Calculated properties

r²SCAN gives SmZnSn (P63/mmc, #194) a worst-axis resistivity scaling figure of merit ρ0 × λ of 99.0 ×10⁻¹⁶ Ω m².
r²SCAN predicts that MgRu2P2 (I4/mmm) has a worst-axis resistivity scaling figure of merit ρ0 × λ of 16.7 ×10⁻¹⁶ Ω m².
r²SCAN predicts that Ca3Ni2P3 (Cmcm) has a worst-axis resistivity scaling figure of merit ρ0 × λ of 45.3 ×10⁻¹⁶ Ω m².
r²SCAN predicts that V12Ge3As (Pmmm, #47) has a worst-axis resistivity scaling figure of merit ρ0 × λ of 12.1 ×10⁻¹⁶ Ω m².
r²SCAN predicts that AgCuSe2 (C2/m, #12) has a worst-axis resistivity scaling figure of merit ρ0 × λ of 93.6 ×10⁻¹⁶ Ω m².
r²SCAN gives Ti11Ir4Zn9 (Cmmm) a worst-axis resistivity scaling figure of merit ρ0 × λ of 63.7 ×10⁻¹⁶ Ω m² and a spin polarisation of the current of -2 %.
r²SCAN gives La3IrC4 (C2/m, #12) a worst-axis resistivity scaling figure of merit ρ0 × λ of 69.9 ×10⁻¹⁶ Ω m².
r²SCAN gives MnCu4Zn3 (R-3m, #166) a worst-axis resistivity scaling figure of merit ρ0 × λ of 12.1 ×10⁻¹⁶ Ω m².
r²SCAN gives Ca2MgAu2 (C2/m, #12) a worst-axis resistivity scaling figure of merit ρ0 × λ of 20.2 ×10⁻¹⁶ Ω m².
r²SCAN predicts that Co3Ir2 (C2/m, #12) has a worst-axis resistivity scaling figure of merit ρ0 × λ of 8.05 ×10⁻¹⁶ Ω m² and a spin polarisation of the current of -17 %.
r²SCAN gives Zr2TaNbGe2 (Immm) a worst-axis resistivity scaling figure of merit ρ0 × λ of 21.1 ×10⁻¹⁶ Ω m².
r²SCAN gives CaPt4Zn8 (I4/mmm, #139) a worst-axis resistivity scaling figure of merit ρ0 × λ of 18.9 ×10⁻¹⁶ Ω m².
r²SCAN gives Li2CeHfSe4 (P2/m, #10) a worst-axis resistivity scaling figure of merit ρ0 × λ of 71.3 ×10⁻¹⁶ Ω m² and a spin polarisation of the current of 0.0 %.
r²SCAN predicts that Y2Co3Ge (P63/mmc, #194) has a worst-axis resistivity scaling figure of merit ρ0 × λ of 31.7 ×10⁻¹⁶ Ω m² and a spin polarisation of the current of 7 %.
r²SCAN gives TaPd6Cu5 (Cmmm, #65) a worst-axis resistivity scaling figure of merit ρ0 × λ of 24.9 ×10⁻¹⁶ Ω m².
r²SCAN predicts that Cr3NiIr4 (I4/mmm, #139) has a worst-axis resistivity scaling figure of merit ρ0 × λ of 22.9 ×10⁻¹⁶ Ω m².